{"formula": "hexagonal NiP2Y2", "sg": "P63/mmc, no. 194", "xc": "isotropic Eliashberg theory in r2SCAN", "r2SCAN superconducting transition temperature from isotropic Eliashberg theory including any spin-orbit correction [K]": 0.0}
{"formula": "rhombohedral InRu4Zr3", "sg": "R-3m, no. 166", "xc": "isotropic Eliashberg theory in r2SCAN", "r2SCAN superconducting transition temperature from isotropic Eliashberg theory including any spin-orbit correction [K]": 0.0}
{"formula": "monoclinic Ca5Cu2", "sg": "C2/c, no. 15", "xc": "isotropic Eliashberg theory in r2SCAN", "r2SCAN superconducting transition temperature from isotropic Eliashberg theory including any spin-orbit correction [K]": 0.0}
{"formula": "cubic N3OTi4", "sg": "Pm-3m, no. 221", "xc": "isotropic Eliashberg theory in r2SCAN", "r2SCAN superconducting transition temperature from isotropic Eliashberg theory including any spin-orbit correction [K]": 22.6}
{"formula": "YMoB3", "sg": "P21/m", "xc": "isotropic Eliashberg theory in r2SCAN", "r2SCAN superconducting transition temperature from isotropic Eliashberg theory including any spin-orbit correction [K]": 0.0}
{"formula": "δ′-Ti2N", "sg": "I41/amd", "xc": "isotropic Eliashberg theory in r2SCAN", "r2SCAN superconducting transition temperature from isotropic Eliashberg theory including any spin-orbit correction [K]": 0.0}
{"formula": "hexagonal AsC2Ti3", "sg": "P63/mmc, no. 194", "xc": "isotropic Eliashberg theory in r2SCAN", "r2SCAN superconducting transition temperature from isotropic Eliashberg theory including any spin-orbit correction [K]": 13.4}
{"formula": "orthorhombic S2Y4Zn", "sg": "Cmcm, no. 63", "xc": "isotropic Eliashberg theory in r2SCAN", "r2SCAN superconducting transition temperature from isotropic Eliashberg theory including any spin-orbit correction [K]": 1.3}
{"formula": "Nb3Ni2Si", "sg": "Fd-3m", "xc": "isotropic Eliashberg theory in r2SCAN", "r2SCAN superconducting transition temperature from isotropic Eliashberg theory including any spin-orbit correction [K]": 3.7}
{"formula": "Y2MgNi2", "sg": "P4/mbm", "case": "spin-orbit: if heavy", "xc": "isotropic Eliashberg theory in r2SCAN", "r2SCAN superconducting transition temperature from isotropic Eliashberg theory including any spin-orbit correction [K]": 0.4}
{"formula": "orthorhombic NdNiSi2", "sg": "Cmcm, no. 63", "xc": "isotropic Eliashberg theory in r2SCAN", "r2SCAN superconducting transition temperature from isotropic Eliashberg theory including any spin-orbit correction [K]": 0.3}
{"formula": "cubic MoZn7", "sg": "Fm-3m, no. 225", "xc": "isotropic Eliashberg theory in r2SCAN", "r2SCAN superconducting transition temperature from isotropic Eliashberg theory including any spin-orbit correction [K]": 0.0}